Computed values

r2SCAN meta-GGA gives LaNiPd₃In in R3m (remark: doubtful: it includes the strain energy of another functional's geometry) a ΔHf of -0.6 eV atom⁻¹.

RPA@r2SCAN predicts that HfTa₂NbC₃ in R3m has a ΔHf of -0.7 eV atom⁻¹.

DFT (PBEsol) predicts that Pb₄CdSe₅ in I4/mmm has a ΔHf of -0.5 eV atom⁻¹.

HSE06+D3(BJ) predicts that Nb₂Se₅ in Pmmn has a ΔHf of -0.4 eV atom⁻¹.

r2SCAN meta-GGA predicts that Cs₂Sr₂PAs in P4mm has a ΔHf of -1.0 eV atom⁻¹.

MACE-MPA-0 (machine-learned potential) predicts that Cs4SnO4 in C2/m (remark: doubtful: it relaxed to a cell whose proportions differ from the given one's by over 8%) has a ΔHf of -1.4 eV atom⁻¹.

MS-B86bl predicts that Ba₂Ir₂Al₇Cd in P2/m (remark: doubtful: it includes the strain energy of another functional's geometry) has a ΔHf of -0.4 eV atom⁻¹.

r2SCAN+rVV10 predicts that ZnSiS in P3m1 has a ΔHf of 0.0 eV atom⁻¹.

r2SCAN meta-GGA gives Ag₂SiSeTe₂ in Cmc2₁ a ΔHf of -0.2 eV atom⁻¹.

HSE06 hybrid DFT predicts that Li₂MgY₃S₆ in C2/m has a ΔHf of -2.0 eV atom⁻¹.

SCAN gives Zr2Ta2NbFe in C2/m (remark: doubtful: it includes the strain energy of another functional's geometry) a ΔHf of -0.1 eV atom⁻¹.

DFT (PBEsol) predicts that MoWIr₂Co₄ in Amm2 has a ΔHf of -0.2 eV atom⁻¹.

rVV10 gives C₅H₁₀N₂Te₂ in C2/c a ΔHf of 0.0 eV atom⁻¹.

DFT-LDA gives ZrCdAl₂ in P4/mmm a ΔHf of -0.4 eV atom⁻¹.

r2SCAN meta-GGA predicts that RuGe₂ in P4/mmm has a ΔHf of -0.1 eV atom⁻¹.

DFT (PBEsol) gives Sc3Pd2Ag in P4/mmm a ΔHf of -0.7 eV atom⁻¹.